Task: estimate the DFT-PBEsol result for sarcopside-type Ni3O8P2.
Answer: shortest Ni–neighbor distance in the first coordination shell 1.989 Å and longest Ni–neighbour distance in the first coordination sphere 2.145 Å